Formula & Symmetry & Case & Method & Result & measured \\
\hline
SnSi$_{5}$N$_{8}$ & Pm & - & DFT-r2SCAN & a-axis lattice constant 7.715 Å; length of lattice vector b 2.985 Å; c-axis length 7.855 Å & - \\
TiHfCN & R3m & - & DFT-PBEsol & a-axis lattice constant 3.125 Å; c-axis length 15.26 Å & - \\
ZrSiS & Cmme & Se-for-S substitution ($\mathrm{Se_{S}}$), +1.6% biaxial strain in the (110) plane, 1/8 doping & DFT-PBEsol & a-axis lattice constant 4.968 Å; length of lattice vector b 5.050 Å; c-axis length 8.170 Å; average distance from the impurity site to the 5 nearest atoms 2.745 Å; volumetric strain based on volume per atom 0.443 % & - \\
Te & C2 & - & r²SCAN+D3(BJ) & a-axis lattice constant 7.760 Å; length of lattice vector b 4.482 Å; c-axis length 5.931 Å; crystal density 6.163 g/cm3; avg. NN distance r$_{NN}$ 2.843 Å; mean interatomic distance between tellurium and its 2 nearest neighbouring atoms 2.844 Å & Te (hexagonal-rhombohedral, P3121): density 6.24 g/cm³ (293 K) \\